DFT results

Within PW6B95-D3(BJ)//ωB97X-D3(BJ), the product complex of the gas-phase ligand exchange Al(CH3)2Cl + Si2H6 → AlH(CH3)2 + SiH3SiH2Cl (singlet) (remark: not checked against measurements) is found to have an enthalpy at 298 K with respect to the infinitely separated reactants of 46.0 kJ/mol.
Within PBE0-D3(BJ)//ωB97X-D3(BJ), the reactant complex of the gas-phase reaction Si(CH3)3(N(CH3)2) + cyclo[OSiH2OSiH2OSiH2] → Si(CH3)3(OSiH2OSiH2OSiH2N(CH3)2) (singlet; second reactant: a molecular model of a siloxane ring of three Si; surface modeled: silica) (remark: not checked against measurements) is found to have an enthalpy at 298 K with respect to the infinitely separated reactants of -22.5 kJ/mol.